rev-vdW-DF2 gives Sc2NBr2 [R-3m] an energy barrier for interlayer sliding of 0.92 meV/Å^2 and an interlayer sliding barrier (at the harder gap if there are two) of 0.92 meV/Å^2. optB86b-vdW gives rhombohedral La2GeI2 [#166] an energy barrier for interlayer sliding of 1.37 meV/Å^2.